Simulation summary

Calculations on the reaction B (adatom) + Si (top layer) → B (top layer) + Si (adatom) (an adatom's exchange into the top layer) on clean Si₀.₇₅Ge₀.₂₅(001)-(2×1) strained to Si (−1.0%) (A = 2.36 nm² per surface cell) with transition-state theory on HSE06-D3(BJ)//r²SCAN+rVV10 (remark: not checked against measurements; one random arrangement of the alloy) yield a base-10 logarithm of the barrier-crossing rate constant in s⁻¹ at 400 °C of 6.2, a base-10 logarithm of the barrier-crossing rate constant in s⁻¹ at 600 °C of 7.8, a base-10 logarithm of the barrier-crossing rate constant in s⁻¹ at 800 °C of 8.8 and a base-10 logarithm of the barrier-crossing rate constant in s⁻¹ at 1000 °C of 9.5.
Calculations on the (Cᵢ + Hᵢ) complex in diamond cubic silicon [Fd3̄m] (most stable configuration of each charge state) with DD-r²SCAN yield a lowest principal value of the force dipole tensor at defect charge q = -1, Fermi level at the top of the valence band (positive when it dilates the crystal) of -5.6 eV, a median eigenvalue of Pij for q = -1 and EF = Ev (positive = lattice expansion) of 3.0 eV and a largest elastic dipole eigenvalue at charge -1, Fermi energy at the valence-band maximum (positive if the lattice expands) of 14.4 eV.
Calculations on the band of the rock of CH3 bonded to N (mixed with the rock of CH3 bonded to C; the higher in wavenumber of 2 such; 2 modes per cell) at the reacting site after the step O-H* + O-Hf(NEtMe)3* → (O)2Hf(NEtMe)2* + HNEtMe (earlier: Hf(NEtMe)4 binds at O-H and loses NEtMe as HNEtMe) on a-SiO₂ with 4.1 surface OH sites per nm² (in-plane cell area of 1.5 nm²) with GGA-PBEsol (remark: such values missed their lab check in r2SCAN+rVV10; one small patch, and a learned potential made the glass; the product may have lower forms) yield a mean harmonic wavenumber weighted by IR intensity of 1202 cm^-1.
With RPBE//rev-vdW-DF2, we obtain for splitting of chemisorbed Rh(CH₂CHCH₂) into a rhodium adatom and adsorbed CH₂CHCH₂ on Rh(211) (remark: no saddle was found on the path; the top lies below the separated reactants or products) a peak energy of the proposed reaction pathway with respect to the adsorbed reactant of -0.04 eV.
With LAK + Landauer transport, we obtain for the Σ37 (743)[-111] symmetric tilt grain boundary in bcc Nb (remark: the same calculation in r2SCAN missed its lab check; may depend on the cell's size) a RA of 0.577 fΩ m², a R̄ of 51.7 % and a ballistic Landauer conductance per unit area of 0.8961 ×10¹⁵ S/m².
With r²SCAN on HSE06 geometries, we obtain for C_{O} in HZO [Pc] (polar orthorhombic phase, Hf and Zr in alternate (001) planes, charge +3, spin 1/2, on the O site with 2 Hf and 2 Zr at a mean 2.19 Å, about C1 symmetry, nucleus: O with 2 Zr at 2.12 to 2.30 Å and 2 Hf at 2.12 to 2.33 Å, 2.76 Å from the atom with the most spin) (remark: the sign means little, as η is near 1) a CQ(¹⁷O) of 0.83 MHz.
With r²SCAN with HSE06 band edges, we obtain for Zr_{C} in 4H-silicon carbide [P6₃mc] (at the 2a Wyckoff position, CN = 4 (Si), d_avg = 1.89 Å, growth conditions most favourable for incorporation, Δμ(Zr) = -1.96 eV, Δμ(C) = -0.58 eV, zero = pure element) (remark: not converged with the cell's size; not checked against measurements) a formation energy at the VBM for charge state +2 of 6.78 eV, a formation energy at the VBM for charge state +1 of 8.50 eV, a formation energy at the VBM for charge state 0 of 11.03 eV, a formation energy at the VBM for charge state -1 of 13.88 eV, a formation energy at the VBM for charge state -2 of 17.34 eV and a defect formation energy at mid-gap of 9.92 eV.
With GGA-PBEsol, we obtain for perovskite-phase SrTiO₃ with La occupying 2 of the Sr sites and Sc occupying 2 of the Ti sites in 8 formula units (one quasi-random cell, stress-free, space group Cc, pseudocubic axes a ≤ b ≤ c, single domain at 0 K and fixed strain) (remark: the same calculation in r2SCAN+rVV10 missed its lab check; the field probably drives it into or near another form; the cell is polar, so this may be a frozen ferroelectric's response; its symmetry isn't settled; omits the quantum motion that keeps real SrTiO3 non-polar) a large-signal permittivity along c over ±1 MV/cm of 214, a change in c-axis polarization on applying 1 MV/cm along c with the stiffer polarity of 5.19 μC cm⁻², a Wst at 1 MV/cm (along c, stiffer sense) of 2.44 J/cm³, a ΔPc at 1 MV/cm (E ∥ c, softer sense) of 32.53 μC cm⁻² and a stored energy density at 1 MV/cm along c (softer field polarity) of 18.69 J/cm³.
Calculations on the band of the skeletal bend at N bonded to two C and two Hf (mixed with the antisymmetric Hf-N stretch of N bonded to two C and two Hf; skeletal bend at Hf bonded to N and six O; the lower in wavenumber of 2 such; one mode per cell) at the reacting site after the step SiMe3(NMe2) → SiMe3* + NMe2* on bare (1̄11) surface of monoclinic HfO₂ (in-plane cell area of 1.3 nm²) with GGA-PBEsol (remark: not checked against measurements; the product may have lower forms; less sure, as it couples to atoms that were held) yield an integrated IR absorption intensity per cell, polarised along the surface normal of 4.3 km/mol.
Calculations on the gas-phase ion-pair formation e⁻ + AlF3(CO) → AlF3⁻ + CO⁺ + e⁻ with PBE0-D3(BJ)//ωB97X-D3(BJ) (remark: not checked against measurements) yield a thermochemical reaction threshold ΔE(0 K) of 13.56 eV.
With RPBE, we obtain for C substituting for Si at the tetragonal WSi₂(110)/Ti-terminated TiN(111) coincidence interface (solute coverage 1 atom per 0.71 nm², 4:9 coincidence cell, 0.2° rotation, TiN strained 1.2% and 0.4%) (remark: not checked against measurements; an idealized interface, with no sites tried inside the TiN; the solute relaxes over 1 Å off that site) a minimum segregation energy over all sites, relative to a substitutional site in bulk WSi₂ (negative if bound) of -1.85 eV.
With RPBE at r²SCAN's lattice, we obtain for C_{O} in beta-gallium oxide (charge -1, at a 3-fold site of O, Cs symmetry, local vibrational mode: the highest of 2) (remark: its lab check passed, but had no case like this) a vibrational frequency in the harmonic approximation of 897 cm^-1.
Calculations on the [001] symmetric tilt boundary Σ17(410) in Au (fcc) with r²SCAN yield a largest interstitial site radius, taken to the nearest atomic centre rather than the atom's surface of 2.32 Å.
With transition-state theory on optB88-vdW//r²SCAN+rVV10, we obtain for the reaction N-H* + SiH3(nBu) → N-SiH2(nBu)* + H2 (SiH3(nBu) = butylsilane) on amorphous Si₃N₄ surface with 4.3 NH₂ nm⁻² and 4.3 NH nm⁻² (1.16 nm² surface unit cell, gas-phase pressure of 10 Pa) (remark: not checked against measurements; its edge-sharing tetrahedra may be unusually reactive; one patch of a glass that a learned potential made; the slab has a lower form) a log10 k in s⁻¹ for the product desorption step at 250 °C of 12.8.
Calculations on gaseous V(OMe)3⁺ (cation of: trimethoxovanadium) with ωB97M-V//ωB97X-D3(BJ) yield a ground-state spin multiplicity (2S + 1) of 2.
Calculations on the reaction O-[C2H5]* + MoO2Cl2 → O-MoO2Cl* + [C2H5]Cl at a full inhibitor layer of iodoethane (bound by EtI + H* → C2H5* + HI; 4.5 per nm²) on a-Al₂O₃ slab with 7.2 surface OH per nm² (A = 1.11 nm² per cell) with HSE06-D3(BJ)//r²SCAN+rVV10 (remark: not checked against measurements; one patch of a glass that a learned potential made; the slab has a lower form) yield a reaction energy before product desorption, relative to the separated reactants of -1.11 eV and a ΔEr for non-interacting reactants going to non-interacting products of -1.28 eV.
With r²SCAN+rVV10, we obtain for a 6-layer stack of InSe in AbbA BccB AbbA BccB AbbA BccB stacking (stacking written from the bottom layer up, anion sites capitalized) (remark: not checked against measurements) a VBM relative to the vacuum level above (at 0.07 of the way from Γ to K) of -5.642 eV, a VBM weight on layer 1 from the bottom of 7 %, a VBM weight on layer 2 from the bottom of 17 %, a VBM weight on layer 3 from the bottom of 26 %, a VBM weight on layer 4 from the bottom of 26 % and a VBM weight on layer 5 from the bottom of 18 %.
Calculations on the reaction H2 → H* + H* on OH-terminated a-WO₃ (4.1 OH/nm²) as a model for tungsten native oxide (A = 1.46 nm² per cell) with HSE06-D3(BJ)//r²SCAN+rVV10 (remark: r2SCAN+rVV10 missed its lab check on barriers; one patch of a glass that a learned potential made) yield an activation barrier from the adsorbed state of 1.75 eV and a transition-state level, with the zero of energy at the separated reactants of 1.62 eV.
With r²SCAN + Boltzmann transport with a constant mean free path, we obtain for LuNiBC [P4/nmm] (at the r2SCAN equilibrium geometry) (remark: not checked against measurements) a [ρ(B) − ρ(0)]/ρ(0) (orbital, B ⊥ J, mean of three axes, Bλ = 100 T nm) of 0.58 %, a [ρ(B) − ρ(0)]/ρ(0) (orbital, B ⊥ J, mean of three axes, Bλ = 1000 T nm) of 19 %, an orbital magnetoresistance with field parallel to current (average of three axes, B times mean free path = 100 T nm) of 0.16 % and an orbital magnetoresistance with field parallel to current (average of three axes, B times mean free path = 1000 T nm) of 3.4 %.
Calculations on one HF molecule in porous organosilicate glass (SiCOH) with a CH3:Si ratio of 2:3 (Si₂₇C₁₈O₄₅H₅₄ model) (guest at the saddle point, in the migration bottleneck of one glass model, centred 2.25 Å from the nearest atom before gas insertion, tightest contact F to H 2.40 Å) with r²SCAN+rVV10 (remark: the glass is a bond-switching model; the top is approximate, as no saddle converged) yield a molecular Bader charge of -0.01 e, a bond length of the molecule of 0.934 Å, a greatest distance moved by any atom of the glass of 0.62 Å and a distortion energy of the glass matrix of 0.04 eV.
With RPBE//PBE0-D3(BJ), we obtain for the gas-phase reaction Al(CH3)2Cp → Al(CH3)2 + Cp (remark: not checked against measurements) a reaction enthalpy at 298 K of 272.4 kJ/mol.
With r²SCAN, we obtain for a Si dangling bond (backed by two Si and one O) with added H near the interface of HfO2/SiO2 on Si(001) (at a depth of 0.5 Å in Si, measured from interface 4 between its lower (001) face and SiO₂) (remark: one site in one model; a lower structure may be missing; the same calculation in HSE06 missed its lab check) an Eb(H) at constant q = 0 (vs. free H atom, Eb > 0 means bound) of 3.65 eV, an energy required to remove H as a free atom with EF at the top of the Si valence band of 3.65 eV, a binding energy referenced to a single H atom in vacuum (Fermi level midway between the Si VBM and CBM, positive for exothermic binding) of 3.65 eV and a dissociation energy to release a free H atom with the Fermi level at the CBM of Si (positive if bound) of 3.65 eV.
Calculations on a rutile TiO₂ supercell (8 formula units) containing 2 oxygen vacancies and 2 Mg substituting for Ti (lowest-energy ordering found, stress-free lattice, symmetry P1, ideal rutile axes chosen so that a ≤ b, single domain, mechanically clamped response at 0 K) with GGA-PBEsol (remark: the same calculation in r2SCAN+rVV10 missed its lab check; the rutile cell is probably only metastable; undoped rutile TiO2 comes out much too soft) yield a dielectric constant along b between fields of ±1 MV/cm of 26.4, a polarisation response to a 1 MV/cm field along b, in the less polarisable sense of 2.24 μC cm⁻², an energy storage density at 1 MV/cm along b, in the stiffer direction of 1.11 J/cm³, an electric-field-induced polarisation under 1 MV/cm in the more polarisable sense of the b axis of 2.26 μC cm⁻² and a stored energy density U under an electric field of 1 MV/cm in the more polarizable sense along b of 1.13 J/cm³.
With r²SCAN+rVV10//rev-vdW-DF2, we obtain for the reaction AlH(CH3)2Cl* + Cu* → AlH(CH3)Cl* + Cu(CH3)* on Al-terminated θ-CuAl2(001) (remark: this method puts whole depositions too far uphill; an adsorbate has partly split; the surface itself rearranges) a ΔEr (each adsorbed species calculated separately) of 0.07 eV.
Calculations on Agᵢ in α-germanium telluride (using elemental reference phases for the atomic chemical potentials) with rev-vdW-DF2 with HSE06 band edges (remark: a lower state may be missing; not checked against measurements) yield a defect formation energy at mid-gap of 1.42 eV and a q minimizing the formation energy E_f(q) at EF = Eg/2 above the VBM of 1 e.
Calculations on an O atom (in CH3O2; bonded to C, and to Si of the surface) of reacted HCOOH (turned into CH3O2 (with H from the slab, on Si)) on hydrogen-passivated Si₀.₅Ge₀.₅(100)-2×1 surface (one H on each dimer atom) (coverage 0.82 × 10¹⁴ cm⁻²) with HSE06 ΔSCF on r²SCAN+rVV10 geometries (remark: one random arrangement of the alloy; other products may be lower) yield an O 1s binding energy (referenced to the vacuum level of the adsorbate-free surface, calibrated to one measured line) of 536.28 eV.
With ωB97M-V//ωB97X-D3(BJ), we obtain for gaseous GaOCl (name: chlorooxogallium) a weight of Ga-centered 4s orbitals in the relaxed anion's excess-electron orbital of 35 %, a weight of O-centered 2p orbitals in the relaxed anion's excess-electron orbital of 30 %, a weight of Ga-centered 4p orbitals in the relaxed anion's excess-electron orbital of 14 %, a weight of Cl-centered 3p orbitals in the relaxed anion's excess-electron orbital of 14 %, a contribution from outside the free atoms' occupied shells to the extra electron's orbital in the optimised anion of 7 % and a root-mean-square (RMS) radius of the orbital occupied by the extra electron in the geometry-optimized anion of 2.0 Å.
Calculations on the initial uptake of bis(ethylcyclopentadienyl)ruthenium after the inhibitor (dimethylamino)trimethylsilane (100 Pa; a layer with a one-molecule gap in each cell wherever it stays, which leaves SiOCH with none) on TiN(111), with a full layer of O in the places of the next N, and H on one O in three versus methylated amorphous SiO2 (a model of SiOCH), with 2.8 Si-CH3 and 1.4 OH per nm² (precursor partial pressure 10 Pa) with transition-state theory on r²SCAN+rVV10 (no better than guessing on published processes) (remark: this method missed its lab check on sticking probabilities; first steps on ideal surfaces, not a film's selectivity; one patch of a glass that a learned potential made; the limits are for a further step that takes 1 s or no time; the slab may have a lower form; this approach missed its lab check on selectivity; uptake on SiOCH may be too high; uptake on oxidised TiN is rough) yield a log₁₀ of uptake rate on oxidized TiN over SiOCH (lower limit, 150 °C) of 2.2 and an upper bound of the log10 uptake-rate ratio of oxidised TiN to SiOCH at 150 °C of 22.8.
With PBE0-D3(BJ)//ωB97X-D3(BJ), we obtain for gas-phase dissociative attachment (e + In(O₂CH)₃ → O₂CH + In(O₂CH)₂⁻) (remark: not checked against measurements) a thermochemical reaction threshold ΔE(0 K) of 1.12 eV.
With ωB97M-V//ωB97X-D3(BJ), we obtain for gaseous TiFCl2 (name: dichlorofluorotitanium) (remark: not checked against measurements) an adiabatic ionization energy of 9.30 eV, a vertical first electron affinity of 1.41 eV, an adiabatic EA of 1.84 eV and an anion VDE of 2.27 eV.
With rev-vdW-DF2 on r²SCAN+rVV10 geometries, we obtain for the reaction Si-C + HCl → Si-Cl + H-C of one molecule with one Si-C bond in organosilicate glass (SiCOH) with 25% of its bridges as Si-CH₂-Si (Si₃₂C₁₆O₄₈H₃₂ model) (for one representative 1.84 Å Si–C bond, attacked Si coordinated by 3 O and 1 C, leaving C by 2 H and 2 Si, at 105°, 106° and 132° to the breaking bond) (remark: the same calculation in r2SCAN+rVV10 missed its lab check on reaction energies; the glass is a bond-switching model) an energy of reaction from the separated gas molecule and glass, negative when energetically favored of 0.62 eV.
Calculations on the surface reaction MoCl* + H* → Mo* + HCl* on the Si-terminated tetragonal MoSi₂(112) surface with RPBE//rev-vdW-DF2 (remark: no saddle was found on the path; the top lies below the separated reactants or products) yield an energy of the highest point on the proposed path relative to the reactants adsorbed separately of 2.33 eV.